First-principles data

- amorphous SiO$_2$ with 4.1 OH groups/nm², C atom (in C4H12NSi; bonded to 3 H and N; one of 2 alike) of the adsorbed product of the step O-H* + SiMe2(NMe2)2 → O-SiMe2(NMe2)* + HNMe2, coverage 0.69 per nm²: HSE06 ΔSCF on r2SCAN+rVV10 geometries (remark: not checked against measurements; one small patch, and a learned potential made the glass; the surface is metastable, as it has a lower form; the product may have lower forms) ΔBE(C 1s) relative to C bonded to 3 H and 1 N in Me2Si(NMe2)2(g) 0.26 eV